Task: estimate the r2SCAN result for CeBa<sub>2</sub>O<sub>4</sub> [No. 139].
Answer: atomic volume 19 A^3/atom

Task: estimate the r2SCAN result for Co<sub>5</sub>MnNb<sub>2</sub>B<sub>2</sub> [No. 127].
Answer: atomic volume 11 A^3/atom

Task: estimate the HSE06 result for Nb<sub>3</sub>CsO<sub>8</sub> [No. 11].
Answer: atomic volume 17 A^3/atom

Q: What does r2SCAN give for Pm8Al3N6 [P21/m]?
A: The atomic volume is 19 A^3/atom.

Task: estimate the r²SCAN+rVV10 result for Ag<sub>5</sub>LaBa<sub>2</sub>Se<sub>6</sub> [No. 12].
Answer: atomic volume 26 A^3/atom

Task: estimate the r²SCAN+rVV10 result for Zn<sub>6</sub>Sc<sub>2</sub>SrLi [No. 160].
Answer: atomic volume 19 A^3/atom

Task: estimate the r2SCAN result for RuTa4Te4 [C2/c].
Answer: atomic volume 29 A^3/atom

Task: estimate the r2SCAN result for PaYAs<sub>2</sub> [No. 141].
Answer: atomic volume 25 A^3/atom

Q: What does r²SCAN+rVV10 give for Hg<sub>2</sub>Cs [No. 74]?
A: The atomic volume is 36 A^3/atom.

Q: What does r2SCAN give for NiScGe<sub>3</sub> [No. 65]?
A: The atomic volume is 17 A^3/atom.

Q: What does r²SCAN+rVV10 give for L12 Ni<sub>3</sub>Ge [No. 221]?
A: The atomic volume is 11 A^3/atom.

Q: What does r²SCAN+rVV10 give for Na2Ti4O9 [P-3c1]?
A: The atomic volume is 11 A^3/atom.